Calculated properties

[r2SCAN+rVV10] bare Mo(110), C atom (in C11H13Hf; bonded to 3 H and Hf, and to Mo of the surface) of reacted HfCp2Me2 (split into C11H13Hf (on Mo) and CH3 (on Mo)), coverage 0.89 per nm² (remark: other products may be lower): length of the shortest carbon–hydrogen bond = 1.09 Å, largest bonded C–H distance = 1.17 Å, C-Hf bond distance = 2.30 Å, adsorbate–substrate bond distance d(C–Mo) = 2.50 Å, height above the topmost non-hydrogen atom of the adsorbate-free surface = 2.5 Å
[r2SCAN+rVV10] bare non-crystalline InGaZnO4, C atom (bonded to 3 H and N; one of 6 alike) of intact adsorbed ZrCp(NMe2)3, 0.86 nm⁻² coverage (remark: one small patch, and a learned potential made the glass; at best metastable, as a reacted form is lower): length of the shortest carbon–hydrogen bond = 1.08 Å, largest bonded C–H distance = 1.10 Å, C-N bond distance = 1.48 Å, height above the topmost non-hydrogen atom of the adsorbate-free surface = 1.1 Å